When a Zn atom (bonded to 4 O; 2.64 Å from the defect) at interstitial H (charge -1; as a hydroxyl; nearest metals Zn at 2.4 Å, Zn at 2.4 Å, Zn at 2.6 Å, Zn at 2.6 Å and Zn at 2.7 Å) in amorphous Ga-Zn oxide (Ga:Zn = 1:5) is calculated with LAK on r²SCAN geometries (remark: such values missed their lab check; a learned potential made the glass; metals trap two of the electrons, and in HSE06 such forms are almost never as stable as charge +1; includes a lasting rearrangement of the glass; the sign means little, as η is near 1), the ⁶⁷Zn quadrupole coupling constant (C_Q) is 25.8 MHz. When Ti in place of one Ru atom 1.3 Å below the Al-terminated RuAl(100) surface is calculated with BEEF-vdW on rescaled rev-vdW-DF2 geometries (remark: the same calculation in rev-vdW-DF2 missed its lab check on pure metals), the E_f(Ti_Ru) with respect to solid Ti and Ru is 0.71 eV and the impurity segregation energy, E(this site) − E(same site type 4.3 Å deep) is 0.76 eV. When the vacancy-Si pair (Va_C–Si_C) in 4H-silicon carbide (space group P6₃mc, no. 186) (4H polytype, charge +1, spin 1/2, on the quasi-cubic site of C and the quasi-cubic site of C, about C1 symmetry) is calculated with PBEsol on HSE06 geometries, the sum of C atomic spin populations is 0.37 electrons and the sum of Si atomic spin populations is 0.63 electrons. When SiH(NMe2)3 adsorbed on amorphous Al2O3 with 7.2 OH per nm² (coverage 0.90 per nm², intact) is calculated with r²SCAN+rVV10 (remark: one small patch, and a learned potential made the glass; the surface is metastable, as it has a lower form), the shortest adsorbate–surface N–Al distance is 2.14 Å, the d_min(H···N) for O-H···N hydrogen bonds donated by the surface is 1.75 Å, the largest change in d(Si–N) from the free to the adsorbed molecule is 0.100 Å, the largest change in d(C–N) from the free to the adsorbed molecule is 0.051 Å and the largest change in d(Si–H) from the free to the adsorbed molecule is -0.027 Å. We ran optB88-vdW//rev-vdW-DF2 on adsorbed C₂H₂ on Si-terminated C54-TiSi₂(111) (remark: the same calculation in rev-vdW-DF2 missed its lab check on binding energies) and found that its Gibbs adsorption energy within the harmonic approximation at 200 °C and 10 Pa is -1.14 eV, its Gibbs adsorption energy within the harmonic approximation at 300 °C and 10 Pa is -0.88 eV and its Gibbs adsorption energy within the harmonic approximation at 400 °C and 10 Pa is -0.62 eV. When the reaction MoCl5 → MoCl4* + Cl* at a full inhibitor layer of HCOOH (bound by HCOOH → CHO2* + ½ H2; 7.4 per nm²) on clean (110) facet of W (1.48 nm² cell, gas at 10 Pa) is calculated with transition-state theory on r²SCAN+rVV10 (remark: not checked against measurements; from a constrained structure, not a true saddle; the inhibitors move aside, over an unknown barrier; the top may be a constrained point on the way into the layer; with estimated vibrations), the log10 of the prefactor of the reaction from the adsorbed state in s⁻¹ at 400 °C is 13.2 and the log10 of the forward rate constant from the adsorbed state (s⁻¹) at 400 °C is 4.4. When the reaction Ti(CH3CH(CH3)O)* + H* → Ti* + CH3CH(CH3)OH* on Al-terminated Al3Ti(110) is calculated with harmonic transition-state theory on r²SCAN+rVV10//rev-vdW-DF2 (remark: the same calculation in rev-vdW-DF2 missed its lab check on barriers; only an estimate, as no saddle converged), the log10 of the forward reaction rate per site in s⁻¹ at unit coverages and 200 °C is -11.2, the log10 of the forward reaction rate per site in s⁻¹ at unit coverages and 300 °C is -7.0, the log10 of the forward reaction rate per site in s⁻¹ at unit coverages and 400 °C is -4.0 and the lg(k_rev/s⁻¹) at 300 °C, site-normalised, unit coverages is 7.6. We ran DFT (LDA) on perovskite SrTiO₃ with 1 substitutional In_Ti and 1 interstitial H in 4 formula units (lowest arrangement found, stress-free, space group P1, pseudocubic axes a ≤ b ≤ c) (remark: not checked against measurements; omits the quantum motion that keeps real SrTiO3 non-polar; includes local shifts around the defects) and found that its mean polar off-centring of titanium along the a axis is 0.006 Å, its mean Ti polar displacement ⟨ub⟩ is 0.031 Å and its average c-axis polar displacement of titanium atoms is 0.103 Å. When F₂ adsorbed on clean cubic TaN(100) (distorted) (coverage 0.65 per nm², reacted: split into 2 × F (on Ta), 1 F-F bond opened) is calculated with rev-vdW-DF2 (remark: the same calculation in r2SCAN+rVV10 missed its lab check; the thin slab distorts; the surface is metastable, as it has a lower form), the energy change on reactive adsorption of the gas-phase molecule (negative if exothermic) is -9.41 eV. We ran HSE06-D3(BJ)//r²SCAN+rVV10 on the reaction Si2H6(g) → SiH3* + SiH3* (dissociative adsorption; the two halves go to the two atoms of one dimer) at whichever two nearby dimer atoms give the lowest path (bare Si and bare Si) on adsorbate-free Si(001)-(2×1) strained biaxially by +1.5% in the surface plane (2.44 nm² cell) (remark: r2SCAN+rVV10 missed its lab check on barriers; a lower path may exist) and found that its activation energy from the adsorbed state is 0.66 eV, its saddle-point energy relative to the separated reactants is -0.08 eV, its energy barrier of the reverse step is 2.68 eV and its maximum uphill energy along the reaction pathway, from any state to any later one is 0.66 eV. When atomic F on Zn-precovered Ru(0001) (13.8 Zn/nm²) (1.02 nm² cell) is calculated with rev-vdW-DF2 (remark: this method missed its lab check on clean surfaces; the surface itself rearranges), the adsorbate binding energy (negative = attractive) is -4.73 eV and the ΔΔE_ads vs. clean surface (positive = weaker binding) is -0.45 eV. When *AlHCl₂ → *AlCl₂ + *H over Cu(111) is calculated with harmonic transition-state theory on RPBE//rev-vdW-DF2, the lg(k_rev/s⁻¹) at 300 °C, site-normalised, unit coverages is 11.0 and the log10 γ at 300 °C, γ = reaction probability per gas-surface collision is 0.0. When Ga-site Ir (Ir_Ga) in CuAu-I ordered In₀.₅Ga₀.₅As (space group P-4m2, no. 115) (net spin 1 μB at charge +1 and 2 μB at charge 0) is calculated with DD-r²SCAN (remark: the spin is unsure; such values missed their lab check), the FWHM at 0 K of the luminescence from hole capture by a centre of charge 0 is 0.10 eV. When a Zn atom (bonded to 4 O at 1.93 to 2.07 Å) (the higher in coupling of 2 such) in low-density non-crystalline InGaZnO₄ (mass density 5.53 g/cm³) (defect-free, quenched sample 7) is calculated with DFT-r2SCAN (remark: such values missed their lab check; a learned potential made the glass), the ⁶⁷Zn quadrupole coupling constant (C_Q) is 20.2 MHz and the electric field gradient asymmetry parameter is 0.50. When one Kr atom in amorphous Si2N2O (at one cell's lowest site, centred 2.68 Å from the nearest atom of the undisturbed glass, closest contact Kr to N 2.81 Å, at rest) is calculated with r²SCAN+rVV10 (remark: a learned potential made the glass; bonds of the glass change; counted from a lower form of the glass), the highest harmonic vibrational wavenumber of the guest in the rigid glass is 140 cm-1, the 2nd largest harmonic wavenumber of the guest species with the host immobilized is 110 cm-1 and the 3rd highest guest harmonic frequency in the frozen-host approximation is 70 cm-1. We ran ωB97X-D3(BJ) on an intermediate complex in the gas-phase addition reaction of MoO₂I₂ with BH₃ giving MoH(O)(BH₂O)I₂ (singlet, with both the old and the new bonds) and found that its r_B–H (bond cleaved in the reaction) is 1.41 Å, its B–H Mayer BO (bond cleaved in the reaction) is 0.38, its Mo–H distance (bond formed in the reaction) is 1.79 Å, its Mayer bond index of the Mo-H bond that the reaction creates is 0.56, its B–O distance (bond formed in the reaction) is 1.46 Å and its Mayer bond index of the B-O bond that the reaction creates is 0.87. We ran optB88-vdW//PBE0-D3(BJ) on the gas-phase reaction MoOF4 → MoF4 + O (remark: not checked against measurements) and found that its ΔrH(298 K) is 661.9 kJ/mol. We ran transition-state theory on PBE0-D3(BJ) on the gas-phase reaction P(NHMe)3 → PH(NHMe)2 + HN=CH2 (remark: not checked against measurements) and found that its log10[k∞(200 °C)/s⁻¹] is -15.9, its log10[k∞(300 °C)/s⁻¹] is -10.8 and its log10[k∞(400 °C)/s⁻¹] is -7.2. When the (100) surface of VAl3 (space group I4/mmm) (axes: 3.8 × 3.8 × 8.3 Å) is calculated with optB88-vdW//rev-vdW-DF2 (remark: not checked against measurements), the work function Φ is 4.61 eV. We ran RPBE-D3(0) on r²SCAN+rVV10 geometries on a single S atom on a freestanding h-BN monolayer with one N vacancy (the relaxed defect's two sides differ, and one is called the upper, where it lands from above) and found that its magnetic moment from the integrated net spin density is 1 μB. When an additional Rb atom in organosilicate glass (SiCOH) with a 25% fraction of CH₂ bridging groups (charge +1, mean over cells) is calculated with HSE06 on r²SCAN geometries (remark: not checked against measurements; the glass is a bond-switching model), the migration barrier over 10 Å from the lowest-energy site is 1.35 eV. When the Zn interstitial (Znᵢ) in zinc-blende Ge₀.₅Si₀.₅ (space group F-43m, no. 216) (ordered model, neutral, 1e20 defects/cm³) is calculated with r²SCAN + T-matrix and Boltzmann transport (remark: this method missed its lab check; the real, disordered material conducts heat much less well), the relative decrease in lattice thermal conductivity κL at 300 K is 62 % and the excess thermal resistivity at 300 K is 13 m K/kW. When Mg on Sn's site in rutile SnO2 (space group P42/mnm) (charge 0, spin 1, about C2v symmetry, nucleus: Sn with 6 O at 2.01 to 2.08 Å, 4.68 Å from the atom with the most spin, mean of 2 alike) is calculated with DD-PBE0 on HSE06 geometries (remark: the isotropic part lacks core polarization), the a_iso(¹¹⁹Sn) is 7.95 MHz and the axial component b of the tin-119 hyperfine tensor (A∥ = A_iso + 2b) is 0.13 MHz. We ran one-shot HSE06 on r²SCAN+rVV10 orbitals and geometries on a vacuum-separated HfO₂ (-101) slab containing 8 cation layers and constructed from the monoclinic structure (space group P21/c) (with 1 × (O replaced by NH) on each face per 35 Å² cell) (remark: not checked against measurements; sensitive to the arrangement of H; the k-mesh can miss a band edge) and found that its electron affinity from the bulk CBM, averaged over both surfaces is 1.38 eV.